| formula | system | functional | elastic stiffness constant C33 [GPa] | elastic stiffness constant C44 [GPa] | Drude plasma energy ħω_p along the c axis [eV] | ⟨ρλ⟩ (orientational average) [10⁻¹⁶ Ω m²] | out-of-plane (c-axis) ρλ product [10⁻¹⁶ Ω m²] | VRH Poisson's ratio |
|---|---|---|---|---|---|---|---|---|
| TiAl3-type TaGa3 | in the TaAl3 lattice | DFT-PBEsol | 267.9 | 77.55 | 2.473 | 31.88 | 33.84 | 0.241 |